HISS gives the near-interface V_Si-3H complex at SiO2 on Si0.75Ge0.25(001) coherently strained to Si (3.5 angstroms inside the Si0.75Ge0.25 from interface 1) (remark: one site in one model; the same calculation in HSE06 missed its lab check) a 0/-1 trap level above the Si0.75Ge0.25 valence band edge of 0.84 eV.